First-principles data

r2SCAN on HSE06 geometries gives a Sr–H defect pair (Sr_Hf–H_i) in monoclinic hafnium oxide (charge 0, spin 1/2, about C1 symmetry, nucleus: Hf with 7 O at 1.97 to 2.32 Å, 2.1 Å from the atom with the most spin) (remark: this charge is never the stable one; the isotropic part lacks core polarization) an isotropic hyperfine coupling constant of ¹⁷⁷Hf of -20.0 MHz and an axial part (A∥ − A_iso)/2 of the ¹⁷⁷Hf hyperfine tensor of -1.05 MHz.

PBEsol on HSE06 geometries predicts that substitutional Hf (HfC) in cubic diamond (carbon) (charge -1, spin 1/2, about D2d symmetry, nucleus: Hf with 12 C at 1.92 to 2.60 Å, part of the defect and with the most spin) (remark: hardly checked against measurements for such a metal; the orbital term is left out, and may be large; the isotropic part lacks core polarization) has an isotropic hyperfine coupling constant of ¹⁷⁷Hf of -3.78 MHz and an axial part (A∥ − A_iso)/2 of the ¹⁷⁷Hf hyperfine tensor of -7.74 MHz.

r2SCAN on HSE06 geometries predicts that a La–vacancy defect pair (LaZr–VO) in ordered Hf0.5Zr0.5O2 (Pc) (polar orthorhombic phase, Hf and Zr in alternate (001) planes, charge 0, spin 1/2, on the O site with 1 Hf and 2 Zr at a mean 2.11 Å, about C1 symmetry, nucleus: Hf with 7 O at 2.03 to 2.26 Å, 3.51 Å from the atom with the most spin) (remark: the isotropic part lacks core polarization) has an isotropic hyperfine coupling constant of ¹⁷⁷Hf of 21.8 MHz and an axial part (A∥ − A_iso)/2 of the ¹⁷⁷Hf hyperfine tensor of 0.69 MHz.

r2SCAN on HSE06 geometries gives Hf on Ge's site next to Hf on Ge's site in alpha-quartz GeO2 (P3121) (charge +1, spin 1/2, about C1 symmetry, nucleus: Hf with 5 O at 1.92 to 2.28 Å, part of the defect, 2.13 Å from the atom with the most spin) (remark: a lower, rearranged state exists; the isotropic part lacks core polarization) an isotropic hyperfine coupling constant of ¹⁷⁷Hf of -31.8 MHz and an axial part (A∥ − A_iso)/2 of the ¹⁷⁷Hf hyperfine tensor of -0.46 MHz.

DD-PBE0 on HSE06 geometries gives C on Si's site next to Hf on Si's site in beta-Si3N4 (P63/m) (charge +1, spin 1/2, about C1 symmetry, nucleus: Hf with 5 N at 1.99 to 2.78 Å, part of the defect, 3.22 Å from the atom with the most spin) (remark: the isotropic part lacks core polarization) an isotropic hyperfine coupling constant of ¹⁷⁷Hf of -6.16 MHz and an axial part (A∥ − A_iso)/2 of the ¹⁷⁷Hf hyperfine tensor of -0.42 MHz.

PBEsol on HSE06 geometries gives an Y–H defect pair (Y_Hf–H_i) in HfSiO4 (hafnium silicate) (I41/amd) (charge -1, spin 1/2, about C1 symmetry, nucleus: Hf with 8 O at 2.09 to 2.33 Å, 4.07 Å from the atom with the most spin) (remark: this charge is never the stable one; the isotropic part lacks core polarization) an isotropic hyperfine coupling constant of ¹⁷⁷Hf of 22.2 MHz and an axial part (A∥ − A_iso)/2 of the ¹⁷⁷Hf hyperfine tensor of 1.77 MHz.

PBEsol on HSE06 geometries predicts that a Hf–N defect pair (HfY–NO) in cubic yttrium oxide (charge +1, spin 1/2, on the Y site with 6 O at a mean 2.28 Å, about C1 symmetry, nucleus: Hf with 5 O at 2.10 to 2.18 Å and 1 N at 2.14 Å, part of the defect, 2.14 Å from the atom with the most spin) (remark: the isotropic part lacks core polarization) has an isotropic hyperfine coupling constant of ¹⁷⁷Hf of -27.1 MHz and an axial part (A∥ − A_iso)/2 of the ¹⁷⁷Hf hyperfine tensor of -0.40 MHz.